Computed values

Within r²SCAN+D3(BJ), the hexagonal AuRhO2 (10-10) surface (#194) (10.6 Å thin film) is found to have an ionization potential of 5.0 eV. Within hybrid DFT (HSE06), the orthorhombic Ti5VRh6 (001) surface (#71) (6.0 Å thin film) (remark: doubtful: it includes the strain energy of another functional's geometry) is found to have an E_surf of 2.3 J/m2. Within DFT (LDA), a substitutional H impurity at the O site (H_O) (site 1 of 2) in monoclinic BaSr5O6 (#12) (substituted fraction x = 1/18) is found to have a calculated largest eigenvalue gap in the neighborhood of the Fermi level of 2.681 eV and a calculated gap between the highest occupied and lowest unoccupied levels of 0.000 eV. Within HSE06+D3, a nanosheet of monoclinic Zr3S2Se3Te (#8) (1 monolayer) is found to have an electron affinity of 4.9 eV. Within DFT-PBEsol, a (010)-oriented film of ReFeP (thickness ≈ 8 Å, Ru substituted for the outermost Fe) is found to have a calculated energy gap of 0.0 eV. A substitutional Si impurity at the Ge site (Si_Ge) in monoclinic Ag2GeTe3 (#9) (substituted fraction x = 1/6) was studied in DFT (LDA) (remark: doubtful: it includes the strain energy of another functional's geometry), where its substitution energy equals 0.0 eV. Within SCAN, triclinic InGa6As4Sb3 (#1) (remark: doubtful: the k-points may have missed a band edge, or a crossing of bands) is found to have a calculated gap between the highest occupied and lowest unoccupied levels of 0.110 eV. cubic Sc4Ni3PtCu4Sn4 (#215) was studied in DFT-PBEsol, where its V/N equals 16 Å^3/atom. tetragonal Fe2AgAl3 (#123) was studied in DFT-PBEsol, where its polycrystalline shear wave velocity equals 3.384 km s⁻¹ and its Debye temperature derived from elastic moduli equals 478.7 K. A substitutional Sn impurity at the Al site (Sn_Al) (site 1 of 4) in rhombohedral CuAl3 (#166) (substituted fraction x = 1/24) was studied in DFT (r2SCAN), where its electronic DOS in a window of about ±0.4 eV centered on the Fermi energy equals 0.364 states/eV per atom. Within DFT (r2SCAN), the (110) surface of Au3In3Sn2 (Pmm2) (9.5 Å film) (remark: doubtful: it includes the strain energy of another functional's geometry) is found to have an E_surf of 0.4 J/m2. Mo2CoNi (I4/mmm) was studied in SevenNet-0 (machine-learned potential), where its bulk modulus B equals 267 GPa. Within mBEEF, a substitutional Sc impurity at the Ag site (Sc_Ag) in cubic AgBC4N4 (#215) (substituted fraction x = 1/4) is found to have a M_tot per cell of 1.999 Bohr magnetons and a max. atomic spin moment ms of 0.839 Bohr magnetons. the tetragonal Zr5Se4 (110) surface (#87) (14.6 Å thin film) was studied in DFT (r2SCAN), where its average nearest-neighbor distance ⟨dNN⟩ equals 2.765 Å, its distance between the top and bottom atomic planes of the slab equals 12.15 Å and its shortest interatomic distance d_min equals 2.734 Å. Within DFT-PBEsol, orthorhombic Ag2ZnGeSe3Te (#38) is found to have a formation enthalpy of -0.2 eV per atom. Within DFT (r2SCAN), a neutral Sc antisite on the Zn site (Sc_Zn) in cubic ScPdZn4 (#216) (24-atom supercell, referenced to the pure elements) is found to have a defect formation energy of 1.1 eV.